According to r2SCAN, a neutral Ti-on-Hf antisite (site 1 of 3) in Hf3Ti5Si8 in Pm (32-atom cell, from the pure elements) has a defect formation energy of 0.1 eV. According to HSE06, a neutral vacant Ta site (Va(Ta)) (next to 4 Mo, 4 Ta and 6 W) in orthorhombic Ta2W3Mo3 in Pmm2, #25 (32-atom supercell, elemental reference states) (remark: doubtful: it includes the strain energy of another functional's geometry) has a defect formation energy of 5.1 eV. According to vdW-DF-cx, a neutral vacant Mg site (Va(Mg)) (next to 3 S and 1 Te) in rhombohedral Mg2STe in R3m, #160 (64-atom supercell, elemental reference states) (remark: doubtful: it includes the strain energy of another functional's geometry) has a defect formation energy of 4.1 eV. According to r2SCAN, a neutral Sb-on-In antisite (Sb(In)) (site 3 of 5) in monoclinic In5GaP4Sb2 in Cm, #8 (36-atom supercell, elemental reference states) has a defect formation energy of 2.0 eV. At the HSE06 level, a neutral Ti interstitial in KTi2F7 in Cmmm (30-atom cell, from the pure elements) (remark: doubtful: it includes the strain energy of another functional's geometry) shows a defect formation energy of 2.7 eV. According to HSE06, a neutral vacant S site (Va(S)) (next to 2 Hf and 1 Mo) in monoclinic SnHf2MoS8 in C2/m, #12 (24-atom supercell, elemental reference states) (remark: doubtful: it includes the strain energy of another functional's geometry) has a defect formation energy of 1.5 eV. At the PBEsol level, a neutral O interstitial in LiLuNiSn in F-43m (32-atom cell, from the pure elements) shows a defect formation energy of -2.1 eV. At the vdW-DF-C09 level, a neutral vacant In site (Va(In)) (site 2 of 2) in tetragonal In4Ga2P3As3 in P-4m2, #115 (24-atom supercell, elemental reference states) (remark: doubtful: it includes the strain energy of another functional's geometry) shows a defect formation energy of 3.0 eV. At the optB88-vdW level, a neutral Te-on-S antisite (Te(S)) (next to 3 Hf) in trigonal HfSnS2Te2 in P3m1, #156 (24-atom supercell, elemental reference states) shows a defect formation energy of 1.3 eV. At the r2SCAN level, a neutral Pt-on-Sc antisite (14-fold site) in Sc4Pt2PdAg in R-3m (32-atom cell, from the pure elements) shows a defect formation energy of 0.3 eV. At the PBEsol level, a neutral vacant Hf site (Va(Hf)) (site 3 of 3) in monoclinic Hf5TiN6 in P2/m, #10 (24-atom supercell, elemental reference states) shows a defect formation energy of 3.1 eV. According to HSE06, a neutral vacant Nb site (Va(Nb)) in cubic NbCr4Ga in F-43m, #216 (24-atom supercell, elemental reference states) (remark: doubtful: it includes the strain energy of another functional's geometry) has a defect formation energy of 5.1 eV.